{"compound": "hcp Ag", "space_group": "P6₃/mmc", "system": "biaxial ε_∥ = -0.5%, (0001) plane", "method": "DFT-PBEsol", "resistivity–mean free path product in the basal plane [10⁻¹⁶ Ω m²]": 7.968, "ρ_0 × λ (∥ c) [10⁻¹⁶ Ω m²]": 8.718, "⟨σ_∥⟩ (tension positive) [GPa]": -0.996}